Computed values

SrNiCuSi (P-6m2)
functional: PBEsol
lowest optical phonon frequency at Γ (imaginary shown as negative): 49.46 1/cm
basal-plane resistivity due to electron-phonon scattering at 300 K: 9.154 micro-ohm cm
phonon-limited resistivity along the c axis at 300 K: 92.26 micro-ohm cm
electron-phonon coupling strength λ: 0.277
electronic mean free path at T = 300 K: 9.892 nm

cubic perovskite potassium tantalum oxide, -0.75% biaxial strain in the (110) plane
functional: PBEsol
lowest optical phonon frequency at Γ (imaginary shown as negative): 78.71 1/cm

rutile SnO2 (P42/mnm)
functional: LDA
lowest optical phonon frequency at Γ (imaginary shown as negative): 105.0 1/cm

MoPt2-type Pt2W, at 8 GPa
functional: PBEsol
lowest optical phonon frequency at Γ (imaginary shown as negative): 117.8 1/cm

AuTi2 (I4/mmm)
functional: HISS
lowest optical phonon frequency at Γ (imaginary shown as negative): 119.8 1/cm

CuCo2Ti2 (Immm), on the lattice of Ti2Co2Al
functional: r2SCAN
lowest optical phonon frequency at Γ (imaginary shown as negative): 97.93 1/cm

Y2SnMoO8 (I-4)
functional: HSE06
lowest optical phonon frequency at Γ (imaginary shown as negative): 111.4 1/cm

NiPdAu2In8 (I4/mmm)
functional: PBEsol
lowest optical phonon frequency at Γ (imaginary shown as negative): 61.10 1/cm

Rb2AuH5 (I4mm), +1.2% biaxial strain in the (001) plane
functional: PBEsol
lowest optical phonon frequency at Γ (imaginary shown as negative): 60.34 1/cm

La2CoSn (R3m), +1.6% biaxial strain in the (11-20) plane
functional: PBEsol
lowest optical phonon frequency at Γ (imaginary shown as negative): 79.34 1/cm

Ta4CSb2P (P-3m1)
functional: PBEsol
lowest optical phonon frequency at Γ (imaginary shown as negative): 58.05 1/cm

ThTeF2 (Pmmn), -2.4% uniaxial strain along [001], other dimensions held
functional: HSE06
lowest optical phonon frequency at Γ (imaginary shown as negative): 66.16 1/cm

GaZn2BaSi (I4mm)
functional: HSE06
lowest optical phonon frequency at Γ (imaginary shown as negative): 83.37 1/cm

ordered In0.75Ga0.25P0.75As0.25 (Amm2), +3% biaxial strain in the (001) plane
functional: HSE06
lowest optical phonon frequency at Γ (imaginary shown as negative): 55.99 1/cm

ordered Hg0.375Zn0.625S (P3m1)
functional: PET-OMat-S (machine-learned potential)
lowest optical phonon frequency at Γ (imaginary shown as negative): 19.60 1/cm
κ_l,avg (300 K): 1.492 W/m-K
in-plane (⊥ c) lattice thermal conductivity at 300 K: 1.807 W/m-K
c-axis κ_lat at 300 K: 0.861 W/m-K
mean phonon thermal conductivity κ_ph at 300 K, excluding phonon-isotope scattering: 1.519 W/m-K

Ba2ScBiO6 (R-3), +2% biaxial strain in the (0001) plane
functional: SevenNet-0 (machine-learned potential)
lowest optical phonon frequency at Γ (imaginary shown as negative): 48.76 1/cm

scheelite-type gadolinium orthovanadate
functional: r2SCAN
lowest optical phonon frequency at Γ (imaginary shown as negative): 113.7 1/cm

O1-nickel(IV) oxide, +1.2% shear strain between [1-100] and [0001]
functional: r2SCAN+D3(BJ)
lowest optical phonon frequency at Γ (imaginary shown as negative): 532.2 1/cm

Sc2YLi3S3Te3 (P31m), +1.6% biaxial strain in the (10-10) plane
functional: PBEsol
lowest optical phonon frequency at Γ (imaginary shown as negative): 60.82 1/cm

CdKP (P6_3/mmc)
functional: PET-OMat-S (machine-learned potential)
lowest optical phonon frequency at Γ (imaginary shown as negative): 42.99 1/cm

K2NiF4-type dirubidium manganese tetrafluoride
functional: MACE-MPA-0 (machine-learned potential)
remark: not the ground state
lowest optical phonon frequency at Γ (imaginary shown as negative): 62.30 1/cm

Ti3Mo3C4N2 (P4mm)
functional: PBEsol
lowest optical phonon frequency at Γ (imaginary shown as negative): 101.4 1/cm

magnesium telluride (R-3m), -0.5% biaxial strain in the (0001) plane
functional: MACE-MPA-0+D3(BJ) (machine-learned potential)
lowest optical phonon frequency at Γ (imaginary shown as negative): 64.40 1/cm

Ge9Si (R3m)
functional: GFN1-xTB (tight binding)
lowest optical phonon frequency at Γ (imaginary shown as negative): 38.33 1/cm